DFT results

When AgGaTeSe (20-1) [Cc, #9] is calculated with r²SCAN, the surface energy is 0.30 J/m2.
When ScHf2Ga3 (116) [Imm2, #44] is calculated with r²SCAN, the surface energy is 1.58 J/m2.
We ran r²SCAN on the (011) surface of NbMo3 [Immm] and found that its surface energy is 3.23 J/m2.
When AlICl2 (021) [C2/m, #12] is calculated with r2SCAN+rVV10, the surface energy is 0.08 J/m2.
We ran r²SCAN on Y4IrTe (102) [Pnma, #62] and found that its surface energy is 0.79 J/m2.
When Tc3Fe13 (131) [Amm2, #38] is calculated with r²SCAN, the surface energy is 2.72 J/m2.
We ran r2SCAN+U on PdCrSbO6 (100) [P4_2nm, #102] and found that its surface energy is 1.41 J/m2.
When In2Te (02-21) [P-3m1, #164] is calculated with r²SCAN, the surface energy is 0.24 J/m2.